First-principles data

Compound & Symmetry & System & Theory & Remark & Total magnetic moment per atom [μB/atom] \\
\hline
RhRb$_{3}$O$_{4}$ & I4/mmm, tetragonal & -1% uniaxial strain along [100] & v2-sregTM & - & 0.25 \\
Ir$_{2}$Co$_{3}$Si$_{5}$ & P4/mmm, tetragonal & - & LDA+SOC & - & 0.05 \\
VCrPt6 & P4/mmm & - & DFT (LDA) & - & 0.48 \\
TiErSi & P4/nmm, tetragonal & +2.4% biaxial strain in the (110) plane, other dimensions held & HSEsol & - & 1.40 \\
NiBaS$_{2}$O$_{8}$ & R$\bar{3}$, rhombohedral & on the lattice of BaNiSe2O8 & LAK & - & 0.17 \\
Ag2Cu2O3 & I41/amd & - & DFT (PBEsol) & doubtful & 0.07 \\
CsReF6 & R-3m & - & LDA+U & - & 0.25 \\
Fe$_{2}$Na$_{2}$OSe$_{2}$ & I4/mmm, tetragonal & spins parallel & GAM & - & 1.14 \\
PuRb$_{2}$O$_{2}$Cl$_{4}$ & C2/m, monoclinic & +1.6% biaxial strain in the (001) plane & r2SCANh & - & 0.22 \\
Al$_{6}$Ir$_{3}$Co$_{3}$Ta$_{4}$ & Fmm2, orthorhombic & Fmm2 order with 50% unlike pairs & DFT (PBEsol) & - & 0.11 \\
Cu$_{3}$Mn$_{3}$Se$_{8}$ & R$\bar{3}$m, rhombohedral & spins parallel & DFT (LDA) & - & 0.48 \\
Pt$_{6}$CrZr & P4/mmm, tetragonal & - & DFT (r2SCAN) & - & 0.42 \\